Task: estimate the PET-OMat-S (machine-learned potential) result for ordered CdSe₀.₂₅Te₀.₇₅ in Cc.
Answer: mean atomic volume 34.7 Å³/atom